Calculated properties

Calculations on the (100) surface of LaPdGe2Si [I4mm] (4.4 Å film) with PET-OMAD-S (machine-learned potential) yield a specific surface energy of 0.8 J/m^2.
With SCAN, we obtain for orthorhombic Ti$_3$Co$_2$RuSi$_3$ [Amm2] (remark: doubtful: the average over energy may be far from the value at the Fermi level itself, and can even change the other way) an electronic DOS in a window of about ±0.4 eV centered on the Fermi energy of 0.565 states/eV per atom.
With DFT (PBEsol), we obtain for a neutral H interstitial in W3Ge [Pm-3n] (32-atom cell) an electronic DOS in a window of about ±0.4 eV centered on the Fermi energy of 0.457 states/eV per atom.
Calculations on a (001)-oriented orthorhombic TiNiP surface [Pnma] (13.7 Å thick film) with hybrid DFT (HSE06) yield a calculated bandgap of 0.0 eV.
Calculations on a sheet of YFeF6 [C2/m] (2 layers) with hybrid DFT (HSE06) yield a conduction band minimum below the vacuum level of 5.5 eV.
With DFT (PBEsol), we obtain for the neutral Ta vacancy (V$_{\mathrm{Ta}}$) in cubic TaNb$_6$In [Pm-3] (32-atom host supercell, chemical potentials taken from the elemental phases) a defect formation enthalpy ΔH$_f$ of 3.5 eV.
With DFT (PBEsol), we obtain for Cl at the Se position (Cl$_{\mathrm{Se}}$) in orthorhombic Rb$_2$Pt$_3$Se$_4$ [Fmmm] (dopant: Cl, 6.25%) a calculated widest band gap in the vicinity of the Fermi level of 0.839 eV and a calculated ε(lowest unoccupied) − ε(highest occupied) of 0.000 eV.
Calculations on the neutral Zn vacancy (V$_{\mathrm{Zn}}$) (site 5 of 6) in monoclinic Mg$_3$Zn$_8$Ga [Cm] (36-atom host supercell, chemical potentials taken from the elemental phases) with DFT (r2SCAN) (remark: doubtful: it includes the strain energy of another functional's geometry) yield a defect formation enthalpy ΔH$_f$ of 0.0 eV.
Calculations on a (0001)-oriented alpha-gallia surface [R-3c] (4.5 Å thick film) with rSCAN yield a calculated minimum vertical band gap of 2.888 eV. Experiment gives bulk Ga2O3 (corundum, R-3c) a smallest direct gap of 5.32 eV.
With r²SCAN+rVV10, we obtain for the (001) surface of CoS2Cl2 [C2/m] (20.9 Å film) (remark: doubtful: a missing or small moment may come from starting with too little spin, or none) a specific surface energy of 0.6 J/m^2.
Calculations on orthorhombic Ba$_2$SnPbRh$_2$Ge$_4$ [Amm2] with DFT (r2SCAN) yield a B$_0$ of 77 GPa.
Calculations on tetragonal TaNbO$_5$ [P4/nmm] with DFT (PBEsol) yield an energy at which optical absorption first reaches 10 per micrometre of 3.722 eV, a reflectivity at 589 nm of 17.68 %, a 589 nm refractive index of 2.451, an extinction coefficient at 589 nm of 0.000, a 193 nm refractive index of 1.794 and an extinction coefficient at 193 nm of 1.518.
With rVV10, we obtain for Se substituting for S (site 3 of 8) in NbWS4 [R3m] (1 in 24) (remark: doubtful: it relaxed to a cell whose proportions differ from the given one's by over 8%) a ΔE$_{sub}$ of 0.6 eV.
Calculations on hexagonal VNbCSn [P-6m2] with HSE12 yield an electronic DOS in a window of about ±0.2 eV centered on the Fermi energy of 0.389 states/eV per atom.
Calculations on the neutral Te vacancy (V$_{\mathrm{Te}}$) (site 3 of 3) in monoclinic Ba$_2$AlTe$_4$ [P2$_1$/m] (28-atom host supercell, chemical potentials taken from the elemental phases) with vdW-DF3-opt2 (remark: doubtful: it includes the strain energy of another functional's geometry) yield a defect formation enthalpy ΔH$_f$ of 1.1 eV.
Calculations on Ru at the Ge position (Ru$_{\mathrm{Ge}}$) in perovskite zinc metagermanate [Pnma] (1 out of 8) with hybrid DFT (HSE06) yield a ΔE$_{sub}$ of 2.2 eV.
With DFT (r2SCAN), we obtain for Y at the La position (Y$_{\mathrm{La}}$) in pyrochlore lanthanum stannate (1 out of 8) a calculated widest band gap in the vicinity of the Fermi level of 3.531 eV and a calculated ε(lowest unoccupied) − ε(highest occupied) of 3.531 eV. When undoped La2Sn2O7 (cubic, Fd-3m) is measured, the optical gap is 3.93 eV (hydrothermal powder, 13 nm crystallites, from absorption edge, UV-vis diffuse reflectance).
Calculations on a thin (100)-oriented layer of InGaN$_2$ (approximately 8 Å in thickness, {11-20}-oriented with respect to the parent hexagonal axes) with HISS yield a calculated minimum vertical band gap of 2.339 eV.
Calculations on Mo at the W position (Mo$_{\mathrm{W}}$) in hexagonal HfWRuC [P-6m2] (1 out of 8) with HSE12s yield an electronic DOS in a window of about ±0.4 eV centered on the Fermi energy of 0.419 states/eV per atom.
With DFT (r2SCAN), we obtain for Sn2Ge6Se3STe4 [Pm] (remark: doubtful: it includes the strain energy of another functional's geometry) a formation energy from the elements of -0.1 eV/atom.
Calculations on monoclinic Nb$_4$Rh$_4$AsP$_3$ [Pm] with BEEF-vdW yield a formation energy from the elements of -0.8 eV/atom.
Calculations on monoclinic Ba$_3$Pd$_7$In$_2$ [C2/m] with DFT (r2SCAN) yield a formation energy from the elements of -0.6 eV/atom.
Calculations on Sc at the Nb position (Sc$_{\mathrm{Nb}}$) (3-fold site) in hexagonal Nb$_3$GaC$_2$ [P6$_3$/mmc] (1 out of 24) with optB88-vdW (remark: doubtful: it includes the strain energy of another functional's geometry) yield a ΔE$_{sub}$ of -0.7 eV.
With MS-B86bl, we obtain for a monoclinic Pb3 S1 Se1 Te1(100) slab [C2/m] (6.5 Å film) a conduction band minimum below the vacuum level of 4.1 eV.
Calculations on neutral Y on the In site (Y$_{\mathrm{In}}$) (site 2 of 2) in hexagonal LaYIn$_6$ [P-6m2] (24-atom host supercell, chemical potentials taken from the elemental phases) with hybrid DFT (HSE06) (remark: doubtful: it includes the strain energy of another functional's geometry) yield a defect formation enthalpy ΔH$_f$ of 0.1 eV.
Calculations on neutral H at an interstitial site (H$_{\mathrm{i}}$) in rhombohedral ScV$_2$AlO$_6$ [R3] (40-atom host supercell, chemical potentials taken from the elemental phases) with DFT (r2SCAN) (remark: doubtful: the cells may differ in a second way, such as a distortion that only some of them made, so their differences needn't come from the stated change) yield a defect formation enthalpy ΔH$_f$ of 0.6 eV.
Calculations on a neutral S self-interstitial (S$_{\mathrm{i}}$) in trigonal VSnS$_3$Te [P3m1] (calculated in a cell of 24 atoms) with optB88-vdW yield an electronic DOS in a window of about ±0.4 eV centered on the Fermi energy of 0.462 states/eV per atom, a spin polarisation of the electronic states near the Fermi level of 56.30 %, a total spin magnetic moment of the cell of 6.302 Bohr magnetons and a max. atomic spin moment m$_s$ of 1.582 Bohr magnetons.
Calculations on triclinic CsKScInO$_4$ [P-1] with DFT (PBEsol) yield an average volume per atom of 15 Å3/atom.
Calculations on the neutral N vacancy (V$_{\mathrm{N}}$) in a sheet of GaBNP (calculated in a cell of 32 atoms) with PBEsol+D3 (remark: doubtful) yield an E$_{vac}$ − E$_{VBM}$ of 4.0 eV.
Calculations on a (11-20)-oriented rhombohedral Pt$_2$CuZn surface [R-3m] (5.5 Å thick film) with r²SCAN+SOC yield an electron work function of 4.8 eV.
Calculations on tetragonal CuInSnSe$_4$ [I-4] with PET-MAD-S 1.6+D3(BJ) (machine-learned potential) yield an average volume per atom of 26 Å3/atom.
Calculations on tetragonal W$_4$Os$_8$Ga$_3$Sn [I4/mmm] with PET-OMAD-S (machine-learned potential) yield a B$_0$ of 276 GPa.